DFT results

1. ZrAuZn4 in P6/mmm: r2SCAN unscreened plasma energy of the conduction electrons 5.37 eV, lowest bare plasma energy over all polarisations 4.75 eV, energy of the lowest plasmon mode 14.47 eV, localised surface plasmon Q factor (−ε_1/ε_2) for 633 nm light 0.15, solar absorptance α_s (opaque) 42 %, visible light transmittance of a 10 nm film 31 %